crystal & method & remark & result \\
\hline
P63/mmc Mg(0001) on Fm-3m GeTe(111) & r2SCAN+rVV10 & this method failed a lab check: work of separation & interface separation energy 0.761 J m-2 \\
TiAl3(112) [I4/mmm]/Al2O3(100) [C2/m] interface & r2SCAN+rVV10 & this method failed a lab check: work of separation & interface separation energy 0.545 J m-2 \\
P6/mmm HfB2(0001) on P63/mmc Ru(0001) & r2SCAN+rVV10 & - & interface separation energy 5.62 J m-2; shortest distance across the interface 2.60 Å; contact potential -0.303 eV \\
I4/mmm Rb2CaH4(001) on Fd-3m Si(100) & r2SCAN+rVV10 & - & interface separation energy 0.681 J m-2; shortest distance across the interface 1.54 Å; interface dipole potential -2.48 eV \\
PtSe2(0001) [P-3m1]/Hf3Te2(001) [I4/mmm] interface & r2SCAN+rVV10 & - & interface separation energy 0.349 J m-2; shortest distance across the interface 3.41 Å; contact potential 0.896 eV \\
P63/mmc Ti2InN(0001) on P-6m2 MoC(10-10), fit 4 & r2SCAN+rVV10 & - & interface separation energy 6.16 J m-2; shortest distance across the interface 1.98 Å; contact potential -0.544 eV \\
ZrMo2(100) [Fd-3m]/Ca3Ti2O7(100) [Cmc21] interface & r2SCAN+rVV10 & this method failed a lab check: work of separation & interface separation energy 2.11 J m-2 \\
CrB(111) [Cmcm]/Ga2Se3(010) [Cc] interface & r2SCAN+rVV10 & this method failed a lab check: work of separation & interface separation energy 1.12 J m-2 \\
CdCN2(11-20) [R-3m]/YScO3(001) [Pnma] interface & r2SCAN+rVV10 & - & interface separation energy 1.40 J m-2; shortest distance across the interface 2.09 Å; interface dipole potential -0.634 eV \\
CaGe2O5(100) [P-1]/ZrO2(101) [P42/nmc] interface & r2SCAN+rVV10 & - & interface separation energy 1.25 J m-2; shortest distance across the interface 2.07 Å; interface dipole potential -0.496 eV \\
ZnTe(110) [F-43m]/NbRuSb(110) [F-43m] interface & r2SCAN+rVV10 & - & interface separation energy 1.85 J m-2; shortest distance across the interface 2.64 Å; interface dipole potential -0.114 eV \\
FeCo(110) [Pm-3m]/W(110) [Im-3m] interface & r2SCAN+rVV10 & - & interface separation energy 5.43 J m-2; shortest distance across the interface 2.54 Å; contact potential 0.183 eV \\